{"compound": "magnesium zinc cadmium selenide (Mg₄ZnCdSe₆)", "space_group": "C2/m", "method": "MACE-MPA-0 (machine-learned potential)", "shear modulus (Hill average) [GPa]": 32.07, "Young's modulus (Hill average) [GPa]": 82.14, "Poisson's ratio (Hill average)": 0.281, "longitudinal speed of sound in a polycrystal [km/s]": 4.627, "transverse speed of sound in a polycrystal [km/s]": 2.555, "elastic Debye temperature [K]": 306.8}
{"compound": "copper gallium aluminum oxide (Cu₂GaAlO₄)", "space_group": "P3̄m1", "system": "at 12 gigapascals", "method": "DFT-PBEsol", "volume [Å³ per atom]": 9.8}
{"compound": "Pt4S2Se5Te", "space_group": "P3m1", "system": "+0.5% biaxial strain in the (0001) plane", "method": "rVV10", "lowest optical phonon at the zone centre (negative if imaginary) [cm⁻¹]": 23.02}
{"compound": "Ga₂Al₂N₃As", "space_group": "P3m1", "method": "DFT-PBEsol", "density of states within about 0.2 eV of the Fermi level [states/eV per atom]": 0.135}